compound	method	remark	result
stepped Ru(10-15) with one Ru atom at a depth of 0.8 Å replaced by Mo	RPBE on rescaled rev-vdW-DF2 geometries	the same calculation in rev-vdW-DF2 missed its lab check on pure metals	Mo-for-Ru substitution energy vs. solid molybdenum and ruthenium -0.33 eV; segregation energy E_seg with respect to the same type of site at a depth of 3.9 Å (negative if this site is favoured) 0.01 eV
one Ga atom filling a monovacancy 2.5 Å beneath the Mo(111) surface	rev-vdW-DF2	this method missed its lab check on pure metals	substitutional incorporation energy (Ga source: gaseous GaH₃ minus 3/2 H₂, Mo sink: crystalline Mo) -1.09 eV; segregation energy E_seg with respect to the same type of site at a depth of 5.2 Å (negative if this site is favoured) 0.06 eV